Computed values

DFT (r2SCAN) gives an O atom (bonded to 2 Ga and 1 Zn at 1.87 to 2.04 Å) in amorphous Ga-Zn oxide (Ga:Zn = 1:2) (defect-free, quenched sample 2) (remark: such values missed their lab check; a learned potential made the glass) an oxygen-17 quadrupolar coupling C_Q of 5.26 MHz and an EFG tensor asymmetry of 0.21.

DFT (r2SCAN) predicts that an O atom (bonded to 1 In, 1 Ga and 1 Zn; 1.83 Å from the defect) at interstitial H (charge -1; as a hydroxyl; nearest metals Ga at 2.5 Å, Zn at 2.5 Å, Ga at 2.6 Å, In at 3.0 Å and Zn at 3.4 Å) in amorphous 1:3:2 indium-gallium-zinc oxide (remark: such values missed their lab check; a learned potential made the glass; metals trap two of the electrons, and in HSE06 such forms are almost never as stable as charge +1) has an oxygen-17 quadrupolar coupling C_Q of 3.78 MHz and an EFG tensor asymmetry of 0.21.

r2SCAN with semicore states predicts that an O atom (bonded to 2 Ga and 1 Zn at 1.82 to 1.98 Å) (the higher in coupling of 2 such) in amorphous Ga-Zn-O with Ga:Zn = 1:1 (defect-free, melt-quenched sample 2) (remark: such values missed their lab check; a learned potential made the glass) has an oxygen-17 quadrupolar coupling C_Q of 5.51 MHz.

LAK on r2SCAN geometries predicts that an O atom (bonded to 1 In, 1 Ga and 1 Zn; 3.19 Å from the defect) at interstitial H (charge +1; as a hydroxyl; nearest metals Ga at 2.5 Å, Zn at 2.5 Å, Ga at 2.7 Å, Ga at 3.4 Å and In at 3.4 Å) in amorphous InGaZnO₄ generated with a cooling rate of 270 K/ps (remark: such values missed their lab check; a learned potential made the glass) has an oxygen-17 quadrupolar coupling C_Q of 4.81 MHz.

DFT (r2SCAN) gives an O atom (bonded to 3 In and 1 Ga; to 2 In and 2 Ga without the defect; 3.56 Å from the defect) at interstitial H (charge -1; as H on metal; nearest metals Zn at 1.7 Å, Zn at 1.7 Å, In at 3.0 Å, In at 3.2 Å and Ga at 3.3 Å) in amorphous 3:1:2 indium-gallium-zinc oxide (remark: such values missed their lab check; a learned potential made the glass; the structure isn't a minimum in HSE06; usually not the lowest form at this charge; includes a lasting rearrangement of the glass) an oxygen-17 quadrupolar coupling C_Q of 3.04 MHz and an EFG tensor asymmetry of 0.50.

DFT (r2SCAN) predicts that an O atom (bonded to 2 In and 2 Ga; to 2 In, 2 Ga and 1 Zn without the defect; 3.65 Å from the defect) at interstitial H (charge +1; as a hydroxyl; nearest metals Zn at 2.4 Å, Zn at 2.5 Å, Ga at 2.6 Å, In at 2.7 Å and In at 2.8 Å) in amorphous In-Ga-Zn oxide (In:Ga:Zn = 4:2:3) (remark: such values missed their lab check; a learned potential made the glass) has an oxygen-17 quadrupolar coupling C_Q of -2.43 MHz and an EFG tensor asymmetry of 0.42.

LAK on r2SCAN geometries predicts that an O atom (bonded to 1 In, 2 Ga and 1 Zn; 2.86 Å from the defect) at an O vacancy holding one H (charge +1; as H on metal; the missing O was bonded to 1 In and 2 Ga; nearest metals Ga at 1.9 Å, In at 2.0 Å, Ga at 2.9 Å, In at 3.1 Å and Zn at 3.3 Å) in amorphous 1:2:1 indium-gallium-zinc oxide (remark: such values missed their lab check; a learned potential made the glass; includes a lasting rearrangement of the glass) has an oxygen-17 quadrupolar coupling C_Q of 2.33 MHz.

DFT (r2SCAN) gives an O atom (bonded to 1 In, 1 Ga and 2 Zn at 1.87 to 2.60 Å) in amorphous In-Ga-Zn oxide (In:Ga:Zn = 1:1:2) (defect-free, quenched sample 2) (remark: such values missed their lab check; a learned potential made the glass) an oxygen-17 quadrupolar coupling C_Q of 2.50 MHz and an EFG tensor asymmetry of 0.78.

DFT (r2SCAN) predicts that an O atom (bonded to 2 In and 1 Zn; 3.95 Å from the defect) at interstitial H (charge -1; as H on metal; nearest metals Ga at 1.5 Å, In at 2.3 Å, In at 2.9 Å, In at 3.1 Å and In at 3.3 Å) in amorphous 2:1:1 indium-gallium-zinc oxide (remark: such values missed their lab check; a learned potential made the glass; usually not the lowest form at this charge; includes a lasting rearrangement of the glass) has an oxygen-17 quadrupolar coupling C_Q of -2.49 MHz and an EFG tensor asymmetry of 0.87.

LAK on r2SCAN geometries predicts that an O atom (neighbours Ga at 1.89 Å (which has 5 O), In at 2.16 Å (5 O), In at 2.22 Å (6 O), In at 2.25 Å (5 O); 3.89 Å from the defect) at an O vacancy (charge +2; the missing O was bonded to 1 In and 2 Ga; nearest metals Ga at 2.1 Å, In at 2.3 Å, Ga at 2.8 Å, In at 3.4 Å and Ga at 3.4 Å) in amorphous In-Ga oxide (In:Ga = 3:1) (remark: such values missed their lab check; a learned potential made the glass; includes a lasting rearrangement of the glass) has an oxygen-17 quadrupolar coupling C_Q of -2.13 MHz and an EFG tensor asymmetry of 0.61.

DFT (r2SCAN) predicts that an O atom (bonded to 2 In and 1 Ga; 3.69 Å from the defect) at interstitial H (charge -1; as H on metal; nearest metals Ga at 1.5 Å, Ga at 2.2 Å, Ga at 2.8 Å, Ga at 3.1 Å and Ga at 3.7 Å) in amorphous In-Ga-O with In:Ga = 1:2 (remark: such values missed their lab check; a learned potential made the glass; usually not the lowest form at this charge; includes a lasting rearrangement of the glass) has an oxygen-17 quadrupolar coupling C_Q of 4.40 MHz and an EFG tensor asymmetry of 0.56.

HSE06 on r2SCAN geometries predicts that an O atom (bonded to 3 In; 3.57 Å from the defect) at interstitial H (charge +1; as a hydroxyl; nearest metals In at 2.5 Å, In at 2.5 Å, In at 2.6 Å, In at 2.7 Å and In at 2.8 Å) in amorphous In₂O₃ (remark: such values missed their lab check; a learned potential made the glass) has an oxygen-17 quadrupolar coupling C_Q of 5.03 MHz.

LAK on r2SCAN geometries gives an O atom (bonded to 1 In, 1 Ga and 1 Zn; 2.97 Å from the defect) at an O vacancy holding two H (charge 0; as two H on metals; the missing O was bonded to 1 In, 1 Ga and 2 Zn; nearest metals Ga at 1.8 Å, Zn at 1.8 Å, Zn at 2.5 Å, In at 2.9 Å and Zn at 3.5 Å) in amorphous 1:3:6 indium-gallium-zinc oxide (remark: such values missed their lab check; a learned potential made the glass; includes a lasting rearrangement of the glass) an oxygen-17 quadrupolar coupling C_Q of 3.89 MHz.

DFT (r2SCAN) predicts that an O atom (bonded to 1 In and 2 Zn; to 2 In and 2 Zn without the defect; 3.71 Å from the defect) at interstitial H (charge +1; as a hydroxyl; nearest metals Zn at 2.3 Å, Zn at 2.6 Å, In at 2.6 Å, In at 2.6 Å and Ga at 2.8 Å) in amorphous In-Ga-Zn oxide (In:Ga:Zn = 5:1:3) (remark: such values missed their lab check; a learned potential made the glass) has an oxygen-17 quadrupolar coupling C_Q of -3.85 MHz and an EFG tensor asymmetry of 0.75.

LAK on r2SCAN geometries gives an O atom (bonded to 1 In and 2 Ga; 3.11 Å from the defect) at interstitial H (charge +1; as a hydroxyl; nearest metals Ga at 2.6 Å, In at 2.6 Å, Ga at 2.7 Å, In at 2.8 Å and In at 3.0 Å) in amorphous 2:3:1 indium-gallium-zinc oxide (remark: such values missed their lab check; a learned potential made the glass) an oxygen-17 quadrupolar coupling C_Q of 4.61 MHz.

HSE06 on r2SCAN geometries gives an O atom (bonded to 3 In and 1 Zn; 2.95 Å from the defect) at an O vacancy holding one H (charge +1; as H on metal; the missing O was bonded to 2 In and 1 Zn; nearest metals In at 1.9 Å, In at 2.2 Å, Zn at 3.0 Å, Ga at 3.2 Å and In at 3.7 Å) in amorphous 3:1:1 indium-gallium-zinc oxide (remark: such values missed their lab check; a learned potential made the glass; includes a lasting rearrangement of the glass) an oxygen-17 quadrupolar coupling C_Q of 1.21 MHz.

DFT (r2SCAN) gives an O atom (bonded to 4 In; 3.84 Å from the defect) at an O vacancy (charge +2; the missing O was bonded to 4 In; nearest metals In at 2.3 Å, In at 2.5 Å, In at 2.6 Å, In at 2.7 Å and Zn at 3.2 Å) in amorphous In-Zn-O with In:Zn = 5:1 (remark: such values missed their lab check; a learned potential made the glass) an oxygen-17 quadrupolar coupling C_Q of -3.16 MHz and an EFG tensor asymmetry of 0.25.

DFT (r2SCAN) gives an O atom (bonded to 3 Ga; 2.96 Å from the defect) (the lower in coupling of 2 such) at an O vacancy (charge 0; the missing O was bonded to 3 Ga; nearest metals Ga at 1.2 Å, Ga at 1.9 Å, Ga at 2.5 Å, Ga at 3.3 Å and Ga at 3.4 Å) in amorphous Ga₂O₃ (remark: such values missed their lab check; a learned potential made the glass; includes a lasting rearrangement of the glass) an oxygen-17 quadrupolar coupling C_Q of 5.30 MHz and an EFG tensor asymmetry of 0.26.